formula, space group, system, method, remark, result
Mg6ZnIn2, P-62m, -, PET-OMat-S (machine-learned potential), without LO-TO splitting, top optical phonon 237 cm-1
Y4RuCu3, P4/mmm, -, r2SCAN+SOC, doubtful: it includes the strain energy of another functional's geometry, energy of formation -0.29 eV/atom
Ta5AlSi2, Fmmm, "tin-on-aluminum substitution (Sn_Al), 1 out of 4", HISS, -, density of states within about 0.4 eV of the Fermi level 0.211 states/eV per atom
Hf3ZrV4C6N2, Pm, -, r2SCAN meta-GGA, -, density of states within about 0.4 eV of the Fermi level 0.370 states/eV per atom; energy of mixing from Hf2V2C3N and Zr2V2C3N in the R-3m structure 0.230 meV/atom
VPt6Pd, P4/mmm, "neutral V vacancy, 32-atom cell, from the pure elements", r2SCAN meta-GGA, doubtful: it includes the strain energy of another functional's geometry, defect formation energy 2.57 eV
Ta3Ge2, P4/mbm, "neutral carbon in an interstitial position (C_i), germanium-rich, 30 atoms/cell", r2SCAN+D3(BJ)-ATM, -, defect formation energy 0.72 eV
V3Ru5 (100), Pbam, film thickness 13.0 Å, DFT (PBEsol), -, surface energy 3.30 J/m2
GdRu2B2 (010), Fddd, film thickness 4.4 Å, optPBE-vdW, -, computed band gap 0.00 eV
Zr2RuPd, P4/mmm, "silver-on-ruthenium substitution (Ag_Ru), 1 out of 8", r2SCAN+rVV10, -, density of states within about 0.4 eV of the Fermi level 0.804 states/eV per atom
ZrV4Ru5 (110), P4/mmm, film thickness 8.4 Å, r2SCAN meta-GGA, -, surface energy 2.53 J/m2
U2Ir2Ga, P4/mbm, -, r2SCAN meta-GGA, -, net moment 0.68 μB/atom
Mg2Cd3Te5 (100), I-4m2, film thickness 4.6 Å, PBEsol+D3(BJ), doubtful: it includes the strain energy of another functional's geometry, surface energy 0.49 J/m2